When S on O's site next to interstitial F in α-quartz SiO2 (space group P3221) (charge 0, spin 1/2, about C1 symmetry, nucleus: O with 2 Si at 1.60 to 1.61 Å, 2.65 Å from the atom with the most spin) is calculated with r2SCAN on HSE06 geometries (remark: in a test radical the isotropic part was over 25% off the all-electron value), the isotropic ¹⁷O HFCC is -54.7 MHz and the electron–nuclear dipolar coupling constant T for ¹⁷O (A∥ = A_iso + 2T) is -10.7 MHz. We ran HSE06 on the Ga-Cu pair (Ga(Al)–Cu(i)) in sapphire (Al2O3) (charge 0, spin 1/2, about C3 symmetry, nucleus: O with 4 Al at 1.81 to 1.99 Å, 4.33 Å from the atom with the most spin, mean of 3 alike) (remark: this charge is never the stable one) and found that its isotropic ¹⁷O HFCC is -6.92 MHz, its electron–nuclear dipolar coupling constant T for ¹⁷O (A∥ = A_iso + 2T) is -0.71 MHz, its net unpaired spin inside the atomic Voronoi polyhedron is 0.005 electrons, its net s-electron spin within the atom's projector augmented-wave sphere is 0.001 electrons and its p-orbital spin population in the atom's PAW sphere is 0.003 electrons. We ran r2SCAN on HSE06 geometries on the Ba-S pair (Ba(Hf)–S(O)) in m-HfO2 (charge +1, spin 1/2, on the O site with 3 Hf at a mean 2.08 Å, about C1 symmetry, nucleus: O with 4 Hf at 2.12 to 2.29 Å and 1 O at 2.44 Å, 2.78 Å from the atom with the most spin) (remark: this charge is never the stable one; in a test radical the isotropic part was over 25% off the all-electron value) and found that its isotropic ¹⁷O HFCC is -4.72 MHz and its electron–nuclear dipolar coupling constant T for ¹⁷O (A∥ = A_iso + 2T) is -2.48 MHz. We ran PBEsol on HSE06 geometries on N on O's site next to N on O's site in monoclinic ZrO2 (space group P21/c) (charge +1, spin 1/2, on the O site with 3 Zr at a mean 2.09 Å and the O site with 3 Zr at a mean 2.09 Å, about C1 symmetry, nucleus: O with 3 Zr at 2.06 to 2.12 Å, 2.74 Å from the atom with the most spin) and found that its isotropic ¹⁷O HFCC is -5.47 MHz, its electron–nuclear dipolar coupling constant T for ¹⁷O (A∥ = A_iso + 2T) is -3.44 MHz, its electric quadrupole interaction constant eQV_zz/h of O-17 is -0.67 MHz and its net unpaired spin inside the atomic Voronoi polyhedron is 0.022 electrons.